polar o-HfO2 with 12.5% of the cations replaced by Gd and 3.12% of the O sites left vacant as compensation, (111) film at 0% biaxial strain, one quasi-random Hf28Gd4O62 cell, single domain, axis 1 the long one and 3 along the polarization as counted from fluorite; PBEsol (remark: not checked against measurements); effective piezoelectric coefficient d33,f of a clamped film along the film normal -0.58 pm/V
one calcium atom on an unsupported 1H-phase MoSe2 monolayer with one selenium vacancy on the upper side; RPBE on r2SCAN+rVV10 geometries (remark: the same calculation in r2SCAN+rVV10 missed its lab check); ΔE at the most stable site, relative to an adatom on the defect-free sheet -2.41 eV; relative energy of the pass-through transition state (zero: adatom on pristine sheet) 3.17 eV